Computed values

cubic pyrochlore Cd2Re2O7 / r2SCAN+rVV10 / cohesive energy (Ec): 5.10 eV per atom
orthorhombic YFeO3 [Pnma] / DFT-r2SCAN / cohesive energy (Ec): 6.26 eV per atom
L10 FePt [P4/mmm] / DFT-r2SCAN / cohesive energy (Ec): 5.50 eV per atom
TiCoSn [F-43m] / r2SCAN+rVV10 / cohesive energy (Ec): 4.76 eV per atom
VAu2 [Cmcm] / DFT-r2SCAN / cohesive energy (Ec): 3.98 eV per atom
melonite (NiTe2) / r2SCAN+rVV10 / cohesive energy (Ec): 3.55 eV per atom
AlB2-type HfB2 / r2SCAN+rVV10 / cohesive energy (Ec): 7.53 eV per atom [measured: cohesive energy = 494 kcal/mol (derived from the formation enthalpy)]
CoCO3 [R-3c] / r2SCAN+rVV10 / cohesive energy (Ec): 5.68 eV per atom